Formula	System	Method	Remark	Result
α-cristobalite SiO2(101) with 4.9 single silanols per nm²	reaction O-H* + ZnMe2 → O-ZnMe* + CH4 (first ligand exchange), 1.63 nm² cell	r2SCAN+rVV10	-	highest occupied level of the slab (after the step, with any gaseous product gone, relative to vacuum) -7.23 eV; lowest unoccupied level of the slab (after the step, with any gaseous product gone, relative to vacuum) -1.44 eV; change in the cell's outward dipole (after the step, with any gaseous product gone, from the surface before the step) 0.20 e Å
Si(100)-(2×1), with one Cl on each dimer atom	etch step (*Si)2(*SiCl)SnCl → the surface without it + SnCl2(g) (SnCl2 leaving, with its neighbour's Cl; Sn in place of the reacting Si atom), 1.18 nm² cell	r2SCAN+rVV10	for the first to leave a perfect terrace; its k-points omit Γ, so the gap may be too wide; other bonds change too	highest occupied level of the slab (after the step, with any gaseous product gone, relative to vacuum) -6.04 eV; lowest unoccupied level of the slab (after the step, with any gaseous product gone, relative to vacuum) -5.28 eV